Calculated properties

magnesium at the (001) twist boundary (Σ5) of fcc iridium, substitutional at Ir site, 2.71 solute atoms/nm² by DFT-r2SCAN → shortest Mg-Ir distance 2.78 Å, Bader charge of the Mg solute 1.65 e, expansion normal to the boundary, relative to the clean one 0.02 Å